DFT results

Mo substituting for Ni at the Σ3 (111)[1-10] symmetric tilt grain boundary in CsCl-type NiAl, substituting for Ni 2.6 Å from the boundary plane, one solute atom per 0.57 nm² by r2SCAN (remark: not checked against measurements) => solute binding energy relative to a substitutional site in bulk NiAl, negative if bound -0.39 eV